We ran rev-vdW-DF2 on NaInTe2 (I4/mcm) and found that its calculated E_g is 0.48 eV.
When caesium carbonate (P2₁/c) is calculated with r²SCAN0, the calculated E_g is 6.11 eV.